First-principles data

When B2CMn2Y2 in C2/m, no. 12 is calculated with r²SCAN, the occupied C 2p band centre relative to E_F is -3.67 eV.

We ran r²SCAN+rVV10 on AsGe2La6Te3 in C2/m, no. 12 and found that its occupied Te 5s band centre relative to E_F is -11.70 eV, its number of electrons in occupied 5p states per Te atom is 4.5 and its occupied Te 5p band centre relative to E_F is -3.44 eV.

When Y4GeTe4 in C2/m is calculated with r²SCAN+rVV10, the occupied Te 5s band centre relative to E_F is -11.14 eV, the number of electrons in occupied 5p states per Te atom is 4.6 and the occupied Te 5p band centre relative to E_F is -2.72 eV.